{"compound": "WN/ZnO(0001) metal-semiconductor junction", "method": "DFT (r2SCAN)", "interfacial energy γ [J m⁻²]": -1.28}
{"compound": "Sn/N-terminated diamond(100) metal-semiconductor junction", "method": "DFT (r2SCAN)", "interfacial energy γ [J m⁻²]": 3.61}
{"compound": "TiCu2Al/diamond(100) metal-semiconductor junction", "method": "DFT (r2SCAN)", "interfacial energy γ [J m⁻²]": 3.51}
{"compound": "Sc5Sn3/4H-SiC(0001) metal-semiconductor junction", "method": "DFT (r2SCAN)", "interfacial energy γ [J m⁻²]": 1.88}
{"compound": "ErPt3/β-Ga2O3(001) metal-semiconductor junction", "method": "DFT (r2SCAN)", "interfacial energy γ [J m⁻²]": 0.42}
{"compound": "Pt3Zn on 3C-SiC(001)", "method": "DFT (r2SCAN)", "interfacial energy γ [J m⁻²]": 0.37}
{"compound": "YSi on Si(001), with segregated La", "method": "DFT (r2SCAN)", "interfacial energy γ [J m⁻²]": 0.41}
{"compound": "Re2P/InAlAs2(001) metal-semiconductor junction", "method": "DFT (r2SCAN)", "interfacial energy γ [J m⁻²]": 1.25}
{"compound": "Ti4P3/GaN(10-10) metal-semiconductor junction", "method": "DFT (r2SCAN)", "interfacial energy γ [J m⁻²]": 0.99}
{"compound": "PtZn/Si(110) metal-semiconductor junction", "method": "DFT (r2SCAN)", "interfacial energy γ [J m⁻²]": 0.15}
{"compound": "NbIr3 on CdZnTe2(001)", "method": "DFT (r2SCAN)", "interfacial energy γ [J m⁻²]": 1.02}
{"compound": "Ti/ZnSe(001) metal-semiconductor junction", "method": "DFT (r2SCAN)", "interfacial energy γ [J m⁻²]": -0.44}
{"compound": "Ir2P on GaN(0001)", "method": "DFT (r2SCAN)", "interfacial energy γ [J m⁻²]": 1.37}
{"compound": "PdSi/Si(110) metal-semiconductor junction, with interfacial As", "method": "DFT (r2SCAN)", "interfacial energy γ [J m⁻²]": 0.83}
{"compound": "Nb3Ge on Ge(111)", "method": "DFT (r2SCAN)", "interfacial energy γ [J m⁻²]": 0.64}
{"compound": "ScIr2/GaN(000-1) metal-semiconductor junction", "method": "DFT (r2SCAN)", "interfacial energy γ [J m⁻²]": 0.35}